Computed values

HSE06 at r2SCAN's lattice run on low quartz (silica), complex formed by a tin-on-silicon substitution and hydrogen at an interstitial site, charge +1, C1 symmetry, local vibrational mode: the 2nd highest of 2, a bend or wag of H across its bond to O (remark: may lie within the host's longitudinal optical band) finished: harmonic frequency ω = 1268 cm^-1